PtAgCu2 (space group P4/mmm), (110) surface, 3.9 Å film | DFT (r2SCAN) | E_surf 1.6 J m⁻²